Simulation summary

## monoclinic HfO$_2$ in P2$_1$/c, point defect Na$_{\mathrm{Hf}}$, overall spin moment 1 μB when the defect charge is 0, 0 μB when it is -1, metastable arrangement when it is 0
HISS results
mass-weighted lattice relaxation ΔQ between the 0 and -1 charge states: 3.34 amu^½ Å
largest single-atom relaxation between charge states 0 and -1: 0.17 Å

## diamond cubic Si in Fd-3m, vanadium (V, which isn't a vacancy) on Si's site, net spin 1 μB at charge 0 and 2 μB at charge -1
HSE06 results
remark: the spin is unsure
mass-weighted lattice relaxation ΔQ between the 0 and -1 charge states: 0.66 amu^½ Å
largest single-atom relaxation between charge states 0 and -1: 0.03 Å